1. CuAl (C2/m), neutral aluminum antisite on the copper site, supercell of 36 atoms, under aluminum-rich conditions: GGA-PBE ΔE_f -0.4 eV
2. ordered GaSe0.5S0.5 (Cm), 2D sheet, 4-layer stack: PBE+D3(BJ) cleaving energy 0.3 J m-2
3. tetragonal Fe2BaAs2, (101) slab, film thickness 7.5 Å: GGA-PBE (remark: doubtful) mean density of states in a window of roughly ±0.2 eV centred on E_F 1.060 states/eV per atom
4. tetragonal GaAgS2, (110) slab, film thickness 4.1 Å: GGA-PBE electron affinity 3.9 eV
5. NiRu5 (Pmn21), (100) slab, film thickness 5.4 Å: GGA-PBE workfunction 4.5 eV
6. AlGaInN3 (P3m1), neutral nitrogen vacancy defect (next to 3 Ga and 1 In), supercell of 24 atoms: GGA-PBEsol mean outward displacement of first-shell atoms from the defect site -0.060 angstrom, largest displacement magnitude among host-lattice atoms 0.289 angstrom
7. CdNiTiTe4, neutral Cd-on-Te antisite (next to 3 Ni and 3 Ti) in a sheet, 28-atom cell, from the pure elements: LDA (remark: doubtful: it includes the strain energy of another functional's geometry) ΔE_f 1.2 eV
8. ordered Sn0.25Si0.75O2 (C2/m): GGA-PBEsol a 8.600 angstrom, cell length b 5.687 angstrom, unit-cell edge length c 4.367 angstrom, volumetric mass density 5.148 g/cm3, mean nearest-neighbour distance 1.812 angstrom, average distance from Sn to its 6 nearest neighbors 2.014 angstrom
9. SnGe2SiO8 (Imm2), boron substituting for germanium (site 2 of 2), dopant: B, 25%: SCAN (remark: doubtful) total spin magnetic moment of the cell 1 μB
10. In3P2As (Imm2), silicon substituting for arsenic, dopant: Si, 20%: PBE+D4 computed maximum bandgap in the neighbourhood of the Fermi energy 0.210 eV, computed electronic gap between occupied and empty levels 0.000 eV
11. SnCdPbTe3 (P3m1), (11-20) slab, film thickness 8.8 Å: AM05 (remark: doubtful: it includes the strain energy of another functional's geometry) surface energy γ 0.2 J m-2
12. Ti5Se4 (I4/m), neutral Ti interstitial, 27-atom cell, Ti-rich: r2SCAN+rVV10 (remark: doubtful: it includes the strain energy of another functional's geometry) ΔE_f 0.6 eV
13. Hf2TiSiO8 (I-4m2): LDA (remark: doubtful: it includes the strain energy of another functional's geometry) energy relative to the composition-weighted average of HfSiO4 and HfTiO4 in their I41/amd forms 10.71 meV/atom
14. VZrN2 (R-3m), (10-10) slab, film thickness 4.5 Å: GGA-PBEsol computed band gap E_g 0.0 eV
15. Mo2WS6, neutral molybdenum antisite on the tungsten site in a sheet, supercell of 36 atoms: rev-vdW-DF2 IP 6.1 eV
16. Pb2Sr2O3S (Fmm2), neutral oxygen vacancy defect (site 1 of 2), supercell of 32 atoms: LDA computed maximum bandgap in the neighbourhood of the Fermi energy 0.514 eV, computed electronic gap between occupied and empty levels 0.055 eV
17. KCsH2F4 (I422), (100) slab, film thickness 14.8 Å: GGA-PBEsol (remark: doubtful: the cells may differ in a second way, such as a distortion that only some of them made, so their differences needn't come from the stated change) computed smallest direct gap 6.527 eV
18. PbSiGe2 (P3m1), (11-20) surface, 4.2 Å film: r2SCAN+SOC workfunction 4.4 eV
19. theta-CuGa2 (P4/mmm), Al substituting for Ga, 12.5% Al: GGA-PBEsol a 2.803 angstrom, unit-cell edge length c 5.745 angstrom, doped-site bond distance d_avg, averaged over the 9 nearest neighbours 2.658 angstrom, change in cell volume per atom -0.057 %
20. Ta2F (Fmmm), neutral tantalum vacancy defect, supercell of 36 atoms: r2SCAN+rVV10 mean density of states in a window of roughly ±0.4 eV centred on E_F 0.576 states/eV per atom
21. ZrO2, (100) surface slab, ca. 9 Å thick, outermost zirconium exchanged for hafnium: GGA-PBE electron affinity 2.1 eV
22. ordered Cd0.5Hg0.5Se (P1), neutral oxygen interstitial, supercell of 24 atoms: GGA-PBE computed electronic gap between occupied and empty levels 0.048 eV
23. WAg4O4 (I4/mmm), (001) slab, film thickness 7.3 Å: revTPSS IP 5.0 eV
24. rutile-type CrO2, (001) slab, film thickness 7.2 Å: GGA-PBEsol surface energy γ 1.8 J m-2